a-InGaZnO4 (cooled at 270 K/ps) with interstitial H, 168-atom sample no. 7, Fermi level at the conduction band minimum, against ½H2 by HSE06 (relaxed in HSE06) (remark: a learned potential made the glass; not checked against measurements; includes a lasting rearrangement of the glass) -> formation energy of a hydroxyl with two nearby trapped electrons at the most stable site in charge state -1 0.33 eV
V_O in amorphous In-Ga-Zn-O (In:Ga:Zn = 4:2:3 at. ratio), 168-atom sample no. 2, Fermi level at the conduction band minimum, against ½O2 by DFT (r2SCAN) (remark: a learned potential made the glass; not checked against measurements) -> minimum formation energy among the sites for charge +2 1.73 eV, minimum formation energy among the sites for charge 0 2.27 eV
H at an interstitial site in amorphous In-Ga-Zn oxide (In:Ga:Zn = 2:3:1 at. ratio), mean over samples, Fermi level at the conduction band minimum, against ½H2 by hybrid DFT (HSE06) (remark: a learned potential made the glass; not checked against measurements) -> minimum formation energy among the sites for charge +1 -1.03 eV, ΔEf(q = -1) at the lowest-energy site, with q = -1 limited to the hydride 0.57 eV
oxygen vacancy in amorphous mixed In–Ga oxide, metal ratio In:Ga = 1:5, 180-atom sample no. 7, Fermi level at the conduction band minimum, against ½O2 by DD-PBE0 (remark: a learned potential made the glass; not checked against measurements) -> minimum formation energy among the sites for charge +2 3.94 eV, minimum formation energy among the sites for charge 0 2.99 eV
V_O in amorphous In-Ga-Zn-O (In:Ga:Zn = 1:3:2 at. ratio), 168-atom sample no. 2, Fermi level at the conduction band minimum, against ½O2 by DD-PBE0 (remark: a learned potential made the glass; not checked against measurements) -> minimum formation energy among the sites for charge 0 2.73 eV
H at an interstitial site in amorphous In-Ga-Zn oxide (In:Ga:Zn = 1:4:1 at. ratio), 174-atom sample no. 5, Fermi level at the conduction band minimum, against ½H2 by hybrid DFT (HSE06) (remark: a learned potential made the glass; not checked against measurements; the trap may ionise in a larger cell) -> formation energy of a hydroxyl with two nearby trapped electrons at the most stable site in charge state -1 0.12 eV
H interstitial in amorphous In-Zn-O (In:Zn = 1:2), 156-atom sample no. 2, Fermi level at the conduction band minimum, against ½H2 by HSE06 (relaxed in HSE06) (remark: a learned potential made the glass; not checked against measurements) -> ΔEf(q = -1) at the lowest-energy site, with q = -1 limited to the hydride 0.87 eV, formation energy of a hydroxyl with two nearby trapped electrons at the most stable site in charge state -1 0.12 eV
H interstitial in amorphous In-Ga-O (In:Ga = 2:1), 180-atom sample no. 2, Fermi level at the conduction band minimum, against ½H2 by HSE06 (relaxed in HSE06) (remark: a learned potential made the glass; not checked against measurements) -> minimum formation energy among the sites for charge +1 -1.03 eV, ΔEf(q = -1) at the lowest-energy site, with q = -1 limited to the hydride 1.10 eV
H at an interstitial site in amorphous In-Ga-Zn oxide (In:Ga:Zn = 5:1:3 at. ratio), 168-atom sample no. 2, Fermi level at the conduction band minimum, against ½H2 by HISS (remark: a learned potential made the glass; not checked against measurements; includes a lasting rearrangement of the glass) -> formation energy of a hydroxyl with two nearby trapped electrons at the most stable site in charge state -1 -0.47 eV
V_O in amorphous In-Ga-Zn-O (In:Ga:Zn = 1:2:1 at. ratio), 171-atom sample no. 1, Fermi level at the conduction band minimum, against ½O2 by DFT (r2SCAN) (remark: a learned potential made the glass; not checked against measurements) -> minimum formation energy among the sites for charge +2 2.22 eV, minimum formation energy among the sites for charge 0 2.99 eV
H interstitial in amorphous In-Zn-O (In:Zn = 5:1), 174-atom sample no. 5, Fermi level at the conduction band minimum, against ½H2 by HSE06 (relaxed in HSE06) (remark: a learned potential made the glass; not checked against measurements) -> minimum formation energy among the sites for charge +1 -1.60 eV, ΔEf(q = -1) at the lowest-energy site, with q = -1 limited to the hydride 0.86 eV
interstitial H in amorphous Ga-Zn oxide (Ga:Zn = 1:2), 156-atom sample no. 6, Fermi level at the conduction band minimum, against ½H2 by HISS (remark: a learned potential made the glass; not checked against measurements) -> minimum formation energy among the sites for charge +1 -0.26 eV, ΔEf(q = -1) at the lowest-energy site, with q = -1 limited to the hydride -0.51 eV
interstitial H in non-crystalline In2O3, 180-atom sample no. 3, Fermi level at the conduction band minimum, against ½H2 by HSE06 (relaxed in HSE06) (remark: a learned potential made the glass; not checked against measurements) -> minimum formation energy among the sites for charge +1 -1.71 eV, ΔEf(q = -1) at the lowest-energy site, with q = -1 limited to the hydride 1.28 eV
H interstitial in amorphous In-Zn-O (In:Zn = 1:3), 153-atom sample no. 2, Fermi level at the conduction band minimum, against ½H2 by HISS (remark: a learned potential made the glass; not checked against measurements; includes a lasting rearrangement of the glass) -> formation energy of a hydroxyl with two nearby trapped electrons at the most stable site in charge state -1 0.08 eV
H interstitial in amorphous In-Zn-O (In:Zn = 1:1), 162-atom sample no. 6, Fermi level at the conduction band minimum, against ½H2 by HSE06 (relaxed in HSE06) (remark: a learned potential made the glass; not checked against measurements) -> minimum formation energy among the sites for charge +1 -1.20 eV, ΔEf(q = -1) at the lowest-energy site, with q = -1 limited to the hydride 0.51 eV
vacant O site in amorphous Ga2O3, 180-atom sample no. 6, Fermi level at the conduction band minimum, against ½O2 by hybrid DFT (HSE06) (remark: a learned potential made the glass; not checked against measurements) -> minimum formation energy among the sites for charge 0 2.91 eV
H at an interstitial site in amorphous In-Ga-Zn oxide (In:Ga:Zn = 2:1:1 at. ratio), 171-atom sample no. 5, Fermi level at the conduction band minimum, against ½H2 by DD-PBE0 (remark: a learned potential made the glass; not checked against measurements) -> minimum formation energy among the sites for charge +1 -1.08 eV, ΔEf(q = -1) at the lowest-energy site, with q = -1 limited to the hydride 0.54 eV
V_O in amorphous In-Ga-Zn-O (In:Ga:Zn = 10:1:1 at. ratio), 177-atom sample no. 7, Fermi level at the conduction band minimum, against ½O2 by HISS (remark: a learned potential made the glass; not checked against measurements) -> minimum formation energy among the sites for charge +2 2.18 eV, minimum formation energy among the sites for charge 0 2.06 eV
H interstitial in amorphous In-Zn-O (In:Zn = 1:5), 150-atom sample no. 6, Fermi level at the conduction band minimum, against ½H2 by DD-PBE0 (remark: a learned potential made the glass; not checked against measurements; includes a lasting rearrangement of the glass) -> formation energy of a hydroxyl with two nearby trapped electrons at the most stable site in charge state -1 0.20 eV
H at an interstitial site in amorphous In-Ga-Zn oxide (In:Ga:Zn = 1:1:4 at. ratio), 156-atom sample no. 2, Fermi level at the conduction band minimum, against ½H2 by hybrid DFT (HSE06) (remark: a learned potential made the glass; not checked against measurements; includes a lasting rearrangement of the glass) -> formation energy of a hydroxyl with two nearby trapped electrons at the most stable site in charge state -1 0.32 eV
H interstitial in amorphous In-Zn-O (In:Zn = 2:1), 168-atom sample no. 4, Fermi level at the conduction band minimum, against ½H2 by HISS (remark: a learned potential made the glass; not checked against measurements) -> minimum formation energy among the sites for charge +1 -1.30 eV, ΔEf(q = -1) at the lowest-energy site, with q = -1 limited to the hydride 0.25 eV, formation energy of a hydroxyl with two nearby trapped electrons at the most stable site in charge state -1 -0.08 eV
oxygen vacancy in amorphous mixed In–Ga oxide, metal ratio In:Ga = 3:1, 180-atom sample no. 1, Fermi level at the conduction band minimum, against ½O2 by HISS (remark: a learned potential made the glass; not checked against measurements; corrected for the glass's own relaxation) -> minimum formation energy among the sites for charge 0 2.43 eV
H at an interstitial site in amorphous In-Ga-Zn oxide (In:Ga:Zn = 2:1:3 at. ratio), 162-atom sample no. 2, Fermi level at the conduction band minimum, against ½H2 by hybrid DFT (HSE06) (remark: a learned potential made the glass; not checked against measurements; includes a lasting rearrangement of the glass) -> formation energy of a hydroxyl with two nearby trapped electrons at the most stable site in charge state -1 0.06 eV
V_O in amorphous In-Ga-Zn-O (In:Ga:Zn = 2:1:2 at. ratio), 161-atom sample no. 7, Fermi level at the conduction band minimum, against ½O2 by HSE06 (relaxed in HSE06) (remark: a learned potential made the glass; not checked against measurements; corrected for the glass's own relaxation) -> minimum formation energy among the sites for charge +2 2.02 eV
H at an interstitial site in amorphous In-Ga-Zn oxide (In:Ga:Zn = 1:1:2 at. ratio), 162-atom sample no. 2, Fermi level at the conduction band minimum, against ½H2 by hybrid DFT (HSE06) (remark: a learned potential made the glass; not checked against measurements) -> minimum formation energy among the sites for charge +1 -0.76 eV, ΔEf(q = -1) at the lowest-energy site, with q = -1 limited to the hydride 0.29 eV
an O vacancy in amorphous In-Ga-Zn oxide (In:Ga:Zn = 3:1:2), 168-atom sample no. 7, Fermi level at the conduction band minimum, against ½O2 by HISS (remark: a learned potential made the glass; not checked against measurements) -> minimum formation energy among the sites for charge +2 2.11 eV, minimum formation energy among the sites for charge 0 2.98 eV
V_O in amorphous In-Ga-Zn-O (In:Ga:Zn = 1:3:6 at. ratio), 154-atom sample no. 4, Fermi level at the conduction band minimum, against ½O2 by HSE06 (relaxed in HSE06) (remark: a learned potential made the glass; not checked against measurements) -> minimum formation energy among the sites for charge 0 2.54 eV
an O vacancy in amorphous Ga-Zn oxide (Ga:Zn = 5:1), mean over samples, Fermi level at the conduction band minimum, against ½O2 by HSE06 (relaxed in HSE06) (remark: a learned potential made the glass; not checked against measurements) -> minimum formation energy among the sites for charge +2 3.51 eV, minimum formation energy among the sites for charge 0 2.75 eV
an O vacancy in amorphous In-Ga oxide (In:Ga = 1:1), 180-atom sample no. 3, Fermi level at the conduction band minimum, against ½O2 by HISS (remark: a learned potential made the glass; not checked against measurements; corrected for the glass's own relaxation) -> minimum formation energy among the sites for charge +2 2.73 eV
an O vacancy in amorphous In-Ga-Zn oxide (In:Ga:Zn = 4:1:1), 174-atom sample no. 1, Fermi level at the conduction band minimum, against ½O2 by HISS (remark: a learned potential made the glass; not checked against measurements; corrected for the glass's own relaxation) -> minimum formation energy among the sites for charge +2 1.82 eV
oxygen vacancy in amorphous mixed In–Ga oxide, metal ratio In:Ga = 1:2, 180-atom sample no. 4, Fermi level at the conduction band minimum, against ½O2 by HSE06 (relaxed in HSE06) (remark: a learned potential made the glass; not checked against measurements; corrected for the glass's own relaxation) -> minimum formation energy among the sites for charge +2 2.50 eV
H interstitial in amorphous Ga-Zn-O (Ga:Zn = 1:5), 150-atom sample no. 1, Fermi level at the conduction band minimum, against ½H2 by HISS (remark: a learned potential made the glass; not checked against measurements; includes a lasting rearrangement of the glass) -> formation energy of a hydroxyl with two nearby trapped electrons at the most stable site in charge state -1 -0.53 eV